Calculated properties

With r2SCAN, we obtain for LaPtCu (P63/mmc) a DOS at the Fermi level of 0.59 per eV per atom.
Calculations on SrSn (Pnma) with r2SCAN yield a DOS at the Fermi level of 0.31 per eV per atom.